{"formula": "an O vacancy near the interface of HfO2 on Si(001)", "case": "6.5 Å into the amorphous HfO2 from interface 1, the upper (001) face of Si against HfO2, total charge 0, reaction: the O vacancy + H2 → 2 H on its cations", "xc": "HISS", "remark": "one path at one site in one model; the start was held apart, and is no minimum; the H2 is bound to the site; a doubtful saddle; no saddle lies above both ends; not checked against measurements", "activation energy of the forward reaction [eV]": 0.00}
{"formula": "twofold-coordinated N with a dangling bond (bonded to two Si) near the Si₃N₄/Si(001) interface", "case": "1.6 Å into the amorphous Si3N4 from interface 1, total charge 0, reaction: N-H → bare N + H in a nearby bond", "xc": "DFT (r2SCAN)", "remark": "one path at one site in one model; the bonds that change differ from those named; not checked against measurements", "activation energy of the forward reaction [eV]": 2.28}
{"formula": "O-vacancy defect near the interface between SiO₂ and Si(110)", "case": "5.0 Å into the amorphous SiO2 from interface 1, total charge 0, reaction: Si-Si + H2 → Si-H + H-Si", "xc": "r2SCAN+rVV10", "remark": "one path at one site in one model; not checked against measurements", "activation energy of the forward reaction [eV]": 2.04, "activation energy for the reverse reaction, E_a,r [eV]": 2.55, "total-energy change from initial to final state [eV]": -0.52}
{"formula": "regular O atom near the interface of SiO2 on Si0.5Ge0.5(001) strained to Si", "case": "0.5 Å into the amorphous SiO2 from interface 1, total charge +1, reaction: H in a bond of the channel → H on the interface's O", "xc": "DFT (r2SCAN)", "remark": "one path at one site in one model; the reactants have a lower arrangement; not checked against measurements", "activation energy of the forward reaction [eV]": 1.47, "total-energy change from initial to final state [eV]": 0.22}
{"formula": "V_O defect in the interface region of HfO₂ on GaN(0001)", "case": "0.8 Å into the amorphous HfO2 from interface 1, the Ga face, (0001), of GaN against HfO2, total charge +2, reaction: H in the O vacancy + H on a nearby anion → the vacancy + H2", "xc": "hybrid DFT (HSE06)", "remark": "one path at one site in one model; may include a change elsewhere in the stack; the reactants have a lower arrangement; not checked against measurements", "activation energy of the forward reaction [eV]": 1.37, "total-energy change from initial to final state [eV]": 1.07}
{"formula": "an O vacancy near the interface of orthorhombic HfO2(100) on amorphous SiO2", "case": "5.0 Å into the amorphous SiO2 from interface 1, total charge +1, reaction: Si-H-Si → Si-Si + H on a nearby anion", "xc": "HISS", "remark": "one path at one site in one model; not checked against measurements", "activation energy of the forward reaction [eV]": 1.66}
{"formula": "regular Si-O bond near the interface of HfO2/nitrided SiO2 on Si(001)", "case": "1.4 Å into the amorphous SiO2 from interface 2, the first interface of SiO2 with HfO2, total charge 0, reaction: Si-O + H2O → Si-OH + H-O", "xc": "RPBE", "remark": "one path at one site in one model; the reactants have a lower arrangement; not checked against measurements", "activation energy of the forward reaction [eV]": 1.08, "total-energy change from initial to final state [eV]": 0.62}
{"formula": "V_N defect in the interface region of Al₂SiO₅ on GaN(0001)", "case": "6.2 Å into the GaN from interface 2, the N face, (000-1), of GaN against Al2SiO5, total charge +2, reaction: H in the N vacancy → the vacancy + H on a nearby anion", "xc": "DFT (r2SCAN)", "remark": "one path at one site in one model; not checked against measurements", "activation energy of the forward reaction [eV]": 2.25}
{"formula": "an O vacancy near the interface of orthorhombic Hf0.5Zr0.5O2(100) on amorphous Al2O3", "case": "1.3 Å into the amorphous Al2O3 from interface 1, total charge +1, reaction: H in the O vacancy → the vacancy + H on a nearby anion", "xc": "DFT (r2SCAN)", "remark": "one path at one site in one model; not checked against measurements", "activation energy of the forward reaction [eV]": 2.35}
{"formula": "regular As-As bond near the Al₂O₃/As-terminated GaAs(001) interface", "case": "1.5 Å into the GaAs from interface 2, the lower As-terminated (001) face of GaAs against Al2O3, total charge 0, reaction: among the atoms of As-As + H2, a step that breaks As-As, As-H, As-H, O-Al and Al-H and forms As-H, As-H and As-H", "xc": "RPBE", "remark": "one path at one site in one model; a more direct path may be much lower; more than one step, with one saddle converged; not checked against measurements", "activation energy of the forward reaction [eV]": 0.80, "activation energy for the reverse reaction, E_a,r [eV]": 1.06}
{"formula": "Si dangling bond back-bonded to three C atoms near the interface of SiO₂ on the polar faces of 4H-SiC (model 3)", "case": "0.6 Å into the 4H-SiC from interface 1, the Si face, (0001), of 4H-SiC against SiO2, total charge 0, reaction: Si• + HCl → Si-Cl + H", "xc": "DFT (r2SCAN)", "remark": "one path at one site in one model; the released atom ends up bonded, not free; not checked against measurements", "activation energy of the forward reaction [eV]": 0.52, "activation energy for the reverse reaction, E_a,r [eV]": 2.93, "total-energy change from initial to final state [eV]": -2.41}
{"formula": "SiO₂ on strained Si₀.₇₅Ge₀.₂₅(001), lattice-matched in-plane to Si", "case": "Si dangling bond (backed by two Si and one Ge, a model of the Pb1 centre) near the interface, 1.0 Å into the Si0.75Ge0.25 from interface 1, total charge 0, reaction: Si-Cl + H2O → Si-OH + HCl", "xc": "HISS", "remark": "one path at one site in one model; not checked against measurements", "activation energy of the forward reaction [eV]": 1.30, "activation energy for the reverse reaction, E_a,r [eV]": 0.76, "total-energy change from initial to final state [eV]": 0.55}
{"formula": "an As dangling bond (backed by three Ga) near the interface of HfO2 on GaAs(110)", "case": "1.3 Å into the GaAs from interface 1, the upper (110) face of GaAs against HfO2, total charge +1, reaction: As-H + H in a bond of the channel → bare As + H2", "xc": "DFT (r2SCAN)", "remark": "one path at one site in one model; the bonds that change differ from those named; not checked against measurements", "activation energy of the forward reaction [eV]": 1.68}
{"formula": "Ga dangling bond with two As and one O back-bond near the Al₂O₃/cation-terminated In₀.₅Ga₀.₅As(001) interface", "case": "0.5 Å into the In0.5Ga0.5As from interface 2, the lower cation-terminated (001) face of In0.5Ga0.5As against Al2O3, total charge -1, reaction: Ga-H → H in one of that atom's back bonds", "xc": "hybrid DFT (HSE06)", "remark": "one path at one site in one model; the bonds that change differ from those named; not checked against measurements", "activation energy of the forward reaction [eV]": 1.34, "activation energy for the reverse reaction, E_a,r [eV]": 0.46, "total-energy change from initial to final state [eV]": 0.87}
{"formula": "a regular Si-O bond near the interface of amorphous SiO2 on β-Ga2O3(-201)", "case": "1.7 Å into the amorphous SiO2 from interface 1, total charge 0, reaction: Si-O + H2 → Si-H + H-O", "xc": "RPBE", "remark": "one path at one site in one model; the bonds that change differ from those named; an end point may not be fully relaxed; more than one step, with one saddle converged; the reactants have a lower arrangement; not checked against measurements", "activation energy of the forward reaction [eV]": 1.05}
{"formula": "O vacancy near the interface of a SiO₂ layer on the polar faces of GaN", "case": "6.1 Å into the amorphous SiO2 from interface 1, the Ga face, (0001), of GaN against SiO2, total charge 0, reaction: Si-Si + H2 → Si-H + H-Si", "xc": "DFT (r2SCAN)", "remark": "one path at one site in one model; may include a change elsewhere in the stack; not checked against measurements", "activation energy of the forward reaction [eV]": 1.99, "activation energy for the reverse reaction, E_a,r [eV]": 3.77, "total-energy change from initial to final state [eV]": -1.78}
{"formula": "near-interface O dangling bond bonded to two Hf for a-HfO₂ on 1L-WSe₂", "case": "1.2 Å into the amorphous HfO2 from interface 2, total charge 0, reaction: O-H + H′2 → O-H′ + HH′", "xc": "HSE06+D3(BJ)", "remark": "one path at one site in one model; an end point may not be fully relaxed; more than one step, with one saddle converged; the path dips below its start; not checked against measurements", "activation energy of the forward reaction [eV]": 1.02}
{"formula": "oxygen vacancy (V_O) close to the interface between amorphous Al₂O₃ and amorphous SiO₂", "case": "5.2 Å into the amorphous Al2O3 from interface 1, total charge 0, reaction: among the atoms of the O vacancy + H2, a step that breaks Al-O, Al-H, Al-H, Al-O, Al-H and Al-O and forms Al-O, Al-O, Al-O and Al-H", "xc": "RPBE", "remark": "one path at one site in one model; a more direct path may be much lower; more than one step, with one saddle converged; not checked against measurements", "activation energy of the forward reaction [eV]": 1.03}
{"formula": "O dangling bond (backed by one Hf) near the interface of amorphous HfO₂ on monolayer MoS₂", "case": "1.4 Å into the amorphous HfO2 from interface 1, total charge 0, reaction: O-H + H′2 → O-H′ + HH′", "xc": "HISS", "remark": "one path at one site in one model; more than one step, with one saddle converged; not checked against measurements", "activation energy of the forward reaction [eV]": 1.33, "activation energy for the reverse reaction, E_a,r [eV]": 1.33}
{"formula": "a Si dangling bond (backed by two Si and one Ge) near the interface of HfO2/SiO2 on Si0.75Ge0.25(001) strained to Si", "case": "0.4 Å into the Si0.75Ge0.25 from interface 1, the upper (001) face of Si0.75Ge0.25 against SiO2, total charge 0, reaction: Si• + NH3 → Si-NH2 + H", "xc": "r2SCAN+rVV10", "remark": "one path at one site in one model; the bonds that change differ from those named; the released atom ends up bonded, not free; not checked against measurements", "activation energy of the forward reaction [eV]": 1.41}
{"formula": "O_3≡Ge• center near the Ge(001)/nitrided GeO₂ interface", "case": "5.1 Å into the amorphous GeO2 from interface 1, total charge 0, reaction: Ge• + HF → Ge-F + H", "xc": "hybrid DFT (HSE06)", "remark": "one path at one site in one model; the released atom ends up bonded, not free; an end point may not be fully relaxed; more than one step, with one saddle converged; not checked against measurements", "activation energy of the forward reaction [eV]": 1.73}
{"formula": "an O vacancy near the interface of Al2O3 on In-terminated InP(001)", "case": "2.5 Å into the amorphous Al2O3 from interface 1, the upper cation-terminated (001) face of InP against Al2O3, total charge +1, reaction: H in the O vacancy → the vacancy + H on a nearby anion", "xc": "DFT (r2SCAN)", "remark": "one path at one site in one model; not checked against measurements", "activation energy of the forward reaction [eV]": 1.77, "activation energy for the reverse reaction, E_a,r [eV]": 0.25, "total-energy change from initial to final state [eV]": 1.52}